Calculated properties

crystal; symmetry; system; functional; remark; result; experiment
TaWRu4Ag2; C2/m, No. 12; -; PBEsol; -; bulk modulus 271 GPa; -
In2Ga2SeS2Te; Cm; -; rVV10; doubtful: the gap is so narrow that the bands may be inverted; electron effective mass 0.08 electron masses; -
NbIr3; Pm-3m; -; PBEsol; -; "density of states within about 0.2 eV of the Fermi level 0.394 states/eV per atom; mean Fermi velocity 6.114 10⁵ m/s"; -
chalcopyrite InGaP2; I-42d, No. 122; -; PET-OMAD-S (machine-learned potential); -; volume 22.6 Å³ per atom; -
V2MoSi; P42/mmc, No. 131; -; PET-OMAD-S (machine-learned potential); without LO-TO splitting; highest zone-center phonon 383 cm⁻¹; -
Y4PSbBi2; P2/m, No. 10; -; PET-MAD-S 1.6 (machine-learned potential); -; "shear modulus (Hill average) 36.46 GPa; Young's modulus (Hill average) 90.54 GPa; highest zone-centre vibration of the computed cell 235.4 cm⁻¹; Poisson's ratio (Hill average) 0.242; longitudinal speed of sound in a polycrystal 4.002 km/s; transverse speed of sound in a polycrystal 2.336 km/s"; -
Fe3Co4Ge; P4/mmm; at 4 GPa; HSE06; -; volume 11.6 Å³ per atom; -
BiIn3Se6; Pm, No. 6; lattice fixed to that of BiSb3Se6; rVV10; -; calculated band gap 0.33 eV; -
In2Si2Te3S3; Cm; -; HSE06+D3(BJ); -; "shear modulus (Hill average) 21.29 GPa; Young's modulus (Hill average) 53.58 GPa; highest zone-centre vibration of the computed cell 557.8 cm⁻¹; energy of mixing from InSiTe3 and InSiS3 in the P-31m structure 21.50 meV/atom; Poisson's ratio (Hill average) 0.258"; -
Sn8SSe3Te4; R-3m, No. 166; -; r2SCAN; without LO-TO splitting; highest zone-center phonon 144 cm⁻¹; -
CsTe; Pbam, No. 55; -; r2SCAN; -; elastic Debye temperature 120.9 K; -
Y2SbSe; R-3m, No. 166; -; r2SCAN; -; elastic Debye temperature 301.7 K; -
InGaAsSb; Pmm2, No. 25; -; SG4; -; volume 28.2 Å³ per atom; -
2H-AgAlO2; -; -; r2SCAN; -; "lattice constant a 2.879 Å; lattice constant c 12.25 Å; density 6.298 g/cm³; mean distance to the nearest neighbour 1.965 Å; mean distance from Al to its 6 nearest neighbours 1.916 Å"; a = 2.896, c = 12.219 Å (2H, single crystal, X-ray diffraction)
TiIrAuCu; Pmmm, No. 47; -; HSE06; doubtful: it includes the strain energy of another functional's geometry; formation energy -0.34 eV per atom; -
Ta3Ga2B2; Immm, No. 71; -; r2SCAN+SOC; -; density of states within about 0.4 eV of the Fermi level 0.333 states/eV per atom; -